When the prismatic SF lying in the (11-20) plane of hexagonal indium monoarsenide (InAs) [P6_3mc, no. 186] (translation 1/2[1-101], fault repeat distance of 30 Å) is calculated with HSE06 on r2SCAN geometries (remark: not checked against measurements; the cell has little or no gap), the computed Eg without the fault is 0.385 eV.
When the etch step (*CH2)(*O)2SiF + HF(g) + H2O(g) → (*CH2)(*O)SiF2 + *OH + H2O(g) (HF breaking the Si-O back bond, with H2O as the proton's relay; CH2 in place of one of the site's O neighbours) on low-cristobalite SiO2(101) carrying 4.9 single silanol (≡Si–OH) sites per nm² (supercell cross-section 1.63 nm²) is calculated with HSE06-D3(BJ)//r2SCAN+rVV10 with a CCSD(T) cluster correction (remark: r2SCAN+rVV10 missed its lab check on barriers), the barrier height ΔE‡ above the adsorbed pre-reaction complex is 1.59 eV, the ΔE‡ measured from the separated reactants is 0.41 eV and the backward barrier from the surface-bound products is 0.59 eV.
When the dissociation of adsorbed Nb(N(CH3)2)4 into adsorbed Nb(N(CH3)2)3 and N(CH3)2 on Si-terminated NbSi2(10-12) is calculated with optB88-vdW//rev-vdW-DF2 (remark: this method puts whole depositions too far uphill), the reaction energy for separately adsorbed reactants and products is -1.91 eV.
We ran HSE06 + Boltzmann transport with a constant mean free path on Re3N [P-6m2] (r2SCAN structure) (remark: the same calculation in r2SCAN missed its lab check) and found that its ordinary low-field Hall coefficient RH for B ∥ a at 295 K (negative for electrons) is 0.145 ×10⁻¹⁰ m³/C, its initial slope dρ_H/dB of the ordinary Hall resistivity at 295 K for B ∥ c (negative if electron-like) is -1.98 ×10⁻¹⁰ m³/C and its orientationally averaged weak-field ordinary Hall coefficient at 295 K is -0.563 ×10⁻¹⁰ m³/C.
We ran r2SCAN+rVV10//rev-vdW-DF2 on the reaction Ru(PhEt)(chd)(g) + 5/2 CH3OH(g) → Ru(s) + 7 C2H4(g) + 5/2 CO(g) (PhEt: ethylbenzene, chd: 1,3-cyclohexadiene) (remark: this method missed its lab check, putting depositions too far uphill) and found that its reaction energy without zero-point or thermal corrections is 6.12 eV, its Gibbs free energy change at 200 °C for gaseous reactants and products each at 1 bar is 0.68 eV, its Gibbs free energy change at 300 °C for gaseous reactants and products each at 1 bar is -0.32 eV and its Gibbs free energy change at 400 °C for gaseous reactants and products each at 1 bar is -1.31 eV.
We ran ωB97M-V//ωB97X-D3(BJ) on the gas-phase ion-pair formation e⁻ + THF → C4H7O⁺ (SMILES [CH]1CCCO1) + H⁻ + e⁻ (parent molecule: tetrahydrofuran) (remark: not checked against measurements) and found that its thermodynamic energy threshold E_thr at 0 K is 9.28 eV.
We ran HSE06 (partly with r2SCAN force constants) + T-matrix and Boltzmann transport on a substitutional platinum dopant in diamond (carbon) (q = +1, S = 1/2, no scattering by free electrons or holes) (remark: the same calculation in r2SCAN missed its lab check on dopants that give free carriers; leaves out scattering by the defect's spin or reorientation; rough, as its electronic state depends on the k-points; the force constants are rough) and found that its defect concentration at which κ_latt(300 K) is 10% below its defect-free value is 5.9e+17 per cm³ and its defect concentration at which κ_latt(300 K) is 50% below its defect-free value is 1.1e+19 per cm³.
When the etch step (*Si)GeH3 + HCl(g) → *SiH + GeH3Cl(g) (HCl breaking the last Ge-Si back bond) on Si(111) terminated with one H per outermost Si atom (1.15 nm^2 surface supercell) is calculated with transition-state theory on ωB97M-V//r2SCAN+rVV10 with a CCSD(T) cluster correction (remark: r2SCAN+rVV10 missed its lab check on barriers), the log10 r (r in s⁻¹ per free site) from the gas phase at 1 Torr, 25 °C is -26.4, the log10 r (r in s⁻¹ per free site) from the gas phase at 1 Torr, 250 °C is -14.0, the log10 r (r in s⁻¹ per free site) from the gas phase at 1 Torr, 600 °C is -7.3 and the base-10 logarithm of the forward rate constant in s⁻¹ at 25 °C, with the adsorbed state as the initial state is -19.7.
We ran r2SCAN+rVV10//rev-vdW-DF2 on O2 adsorption on Ru/Si-terminated CsCl-type RuSi(110) (remark: the same calculation in rev-vdW-DF2 missed its lab check on binding energies) and found that its ΔG of adsorption at 200 °C and a pressure of 10 Pa, harmonic adsorbate model is -0.34 eV, its ΔG of adsorption at 300 °C and a pressure of 10 Pa, harmonic adsorbate model is -0.09 eV and its ΔG of adsorption at 400 °C and a pressure of 10 Pa, harmonic adsorbate model is 0.16 eV.
When carbon on the arsenic site in B3 aluminium arsenide (charge -1, atom: Al with 1 C at 2.01 Å and 3 As at 2.53 Å, 2.0 Å from the defect) is calculated with PBEsol ΔSCF on r2SCAN geometries (remark: such values missed their lab check, which had only other elements), the Al 2p BE shift vs. pristine crystal is -0.26 eV.
When the reaction OH* + EtOH → OEt* + H2O (EtOH = ethanol) on Cu2O(100) slab with 5.6 bridge-bonded OH per nm² (native Cu oxide model) (in-plane cell area 1.43 nm², pressure of the gas 10 Pa) is calculated with transition-state theory on HSE06-D3(BJ)//r2SCAN+rVV10 (remark: r2SCAN+rVV10 missed its lab check on sticking probabilities; a lower path may exist), the log10 of the net turnover frequency in s⁻¹ at 150 °C, neglecting competing reactions is -2.8, the log10 of the net turnover frequency in s⁻¹ at 250 °C, neglecting competing reactions is -2.3, the log10 of the net turnover frequency in s⁻¹ at 350 °C, neglecting competing reactions is -1.9 and the log10 of the net turnover frequency in s⁻¹ at 450 °C, neglecting competing reactions is -1.7.
We ran r²SCAN on La-doped polar orthorhombic HfO2 (Pca2₁) with La on 6.25% of cation sites and charge-compensating vacancies on 1.56% of O sites ((001) layer biaxially strained by -3%, one Hf30La2O63 quasirandom cell, no configurational averaging) (remark: not checked against measurements) and found that its unit-cell parameter a is 5.123 Å, its cell parameter b is 4.905 Å and its unit-cell parameter c is 5.215 Å.
We ran RPBE ΔSCF on r2SCAN+rVV10 geometries on a surface Co atom (bonded to 9 Co, and to Si of the adsorbate; 0.1 Å below the adsorbate-free surface's top heavy atom) beside reacted SiCl4 (split into Cl2Si (on Co) and 2 × Cl (on Co)) on pristine cobalt (0001) substrate (areal coverage of 1.19 per square nanometer) (remark: its lab check passed, but had no case like this; other products may be lower; about the mean of a spin-split line) and found that its binding energy offset of the cobalt 2p3/2 photoemission peak from the substrate's own peak is 0.03 eV.
We ran DD-r2SCAN on a defect pair of zirconium on the hafnium site and a hydrogen interstitial in monoclinic hafnium(IV) oxide (net magnetization 0 μB (q = +1), 1 μB (q = 0)) (remark: one charge is never the lowest (negative U)) and found that its E(+/0) - E_VBM is 5.62 eV and its E_CBM - E(+/0) is 0.96 eV.
We ran HSE06 on F_O in amorphous In-Zn oxide (In:Zn = 1:3) (O site originally coordinated by three Zn at 1.98, 2.03 and 2.04 Å and one In at 2.06 Å) (remark: a learned potential made the glass; not checked against measurements; one site in one model) and found that its reaction energy ΔE for V_O (charge 0) + ½F2 → filled site (charge +1) with EF at the conduction band minimum (negative if favourable) is -4.59 eV and its reaction energy ΔE for V_O (charge +2) + ½F2 → filled site (charge +1) with EF at the conduction band minimum (negative if favourable) is -3.95 eV.
When gaseous GaMe3(NCMe) (name: (acetonitrile)trimethylgallium) is calculated with B2GP-PLYP-D3(BJ)//ωB97X-D3(BJ) (remark: not checked against measurements), the vertical IE is 8.54 eV, the ionization energy (adiabatic) is 7.49 eV, the EA (adiabatic) is 0.12 eV and the anion vertical electron detachment energy (VEDE) is 1.60 eV.